According to PBEsol, trigonal TaTi$_2$O$_6$ in P$\bar{3}$1m, no. 162 has a wavenumber of the lowest-lying optical phonon at the Brillouin zone centre (negative if imaginary) of 137.0 cm^-1.
According to PET-MAD-S 1.6 (machine-learned potential), RuPdZnGa in F-43m has a wavenumber of the lowest-lying optical phonon at the Brillouin zone centre (negative if imaginary) of 177.5 cm^-1.
According to PBEsol, orthorhombic Sc$_3$CoAg$_2$ in Cmmm, no. 65 has a wavenumber of the lowest-lying optical phonon at the Brillouin zone centre (negative if imaginary) of 52.64 cm^-1.
According to PBEsol, monoclinic PdAg$_4$Sn in C2/m, no. 12 has a wavenumber of the lowest-lying optical phonon at the Brillouin zone centre (negative if imaginary) of 74.36 cm^-1.
According to PBEsol, monoclinic CsZnAs in C2/m, no. 12 has a wavenumber of the lowest-lying optical phonon at the Brillouin zone centre (negative if imaginary) of 33.41 cm^-1.
At the MEAM (force field) level, tetragonal FeCo$_3$ in I4/mmm, no. 139 shows a wavenumber of the lowest-lying optical phonon at the Brillouin zone centre (negative if imaginary) of 140.4 cm^-1.
According to PBEsol, trigonal Cd$_2$SnS$_2$Se in P3m1, no. 156 has a wavenumber of the lowest-lying optical phonon at the Brillouin zone centre (negative if imaginary) of 67.53 cm^-1.
At the PBEsol level, tetragonal NbRu$_5$Al$_4$ in P4/mmm, no. 123 shows a wavenumber of the lowest-lying optical phonon at the Brillouin zone centre (negative if imaginary) of 75.60 cm^-1.
At the PBEsol level, rhombohedral Ti$_2$Mo$_5$ in R$\bar{3}$m, no. 166 shows a wavenumber of the lowest-lying optical phonon at the Brillouin zone centre (negative if imaginary) of 155.6 cm^-1.
According to PBEsol, tetragonal VNi in P4/mmm, no. 123 has a wavenumber of the lowest-lying optical phonon at the Brillouin zone centre (negative if imaginary) of 206.5 cm^-1.
At the SevenNet-l3i5 (machine-learned potential) level, Ta10Nb in C2/m shows a wavenumber of the lowest-lying optical phonon at the Brillouin zone centre (negative if imaginary) of 60.53 cm^-1.
At the PET-OMat-S (machine-learned potential) level, hexagonal BaNi$_2$Ge in P6$_3$/mmc, no. 194 shows a wavenumber of the lowest-lying optical phonon at the Brillouin zone centre (negative if imaginary) of 35.76 cm^-1.
According to PET-OMat-S (machine-learned potential), cubic YRhSb in F$\bar{4}$3m, no. 216 has a wavenumber of the lowest-lying optical phonon at the Brillouin zone centre (negative if imaginary) of 115.0 cm^-1.
At the PET-OMAD-S (machine-learned potential) level, hexagonal TiPdIn in P6$_3$/mmc, no. 194 shows a wavenumber of the lowest-lying optical phonon at the Brillouin zone centre (negative if imaginary) of 56.63 cm^-1.
At the r2SCAN level, trigonal Fe$_2$Rh$_3$Cu in P$\bar{3}$m1, no. 164 shows a wavenumber of the lowest-lying optical phonon at the Brillouin zone centre (negative if imaginary) of 81.41 cm^-1.
According to PBEsol, rhombohedral CaPdAgZn in R3m, no. 160 has a wavenumber of the lowest-lying optical phonon at the Brillouin zone centre (negative if imaginary) of 75.29 cm^-1.
At the PBEsol level, hexagonal Sc$_2$FeCo$_3$ in P6$_3$/mmc, no. 194 shows a wavenumber of the lowest-lying optical phonon at the Brillouin zone centre (negative if imaginary) of 110.2 cm^-1.
At the PET-OMat-S (machine-learned potential) level, tetragonal Mn$_8$Co in I4/mmm, no. 139 (remark: not the ground state) shows a wavenumber of the lowest-lying optical phonon at the Brillouin zone centre (negative if imaginary) of 133.0 cm^-1.
According to PBEsol, In3PAs2 in Imm2 has a wavenumber of the lowest-lying optical phonon at the Brillouin zone centre (negative if imaginary) of 53.40 cm^-1.
According to PET-OMat-S (machine-learned potential), monoclinic Co$_4$Ni$_8$Cu in C2/m, no. 12 has a wavenumber of the lowest-lying optical phonon at the Brillouin zone centre (negative if imaginary) of 91.30 cm^-1.
According to PBEsol, tetragonal W$_4$Pt$_5$Cu in P4/mmm, no. 123 has a wavenumber of the lowest-lying optical phonon at the Brillouin zone centre (negative if imaginary) of 43.13 cm^-1.
At the PBEsol level, monoclinic Hf$_3$Ti$_2$TaN$_6$ in C2/m, no. 12 shows a wavenumber of the lowest-lying optical phonon at the Brillouin zone centre (negative if imaginary) of 104.0 cm^-1.
At the PBEsol level, In4GaTe5 in Immm shows a wavenumber of the lowest-lying optical phonon at the Brillouin zone centre (negative if imaginary) of 35.10 cm^-1.
According to PET-OMat-S (machine-learned potential), Fe4Rh5Zn in P4/mmm has a wavenumber of the lowest-lying optical phonon at the Brillouin zone centre (negative if imaginary) of 69.75 cm^-1.